Computed values

Within GAM, the (001) surface of TiVSi4 (space group C2/m) (7.1 Å film) (remark: doubtful: it includes the strain energy of another functional's geometry) is found to have a surface energy per unit area of 2.18 J/m^2.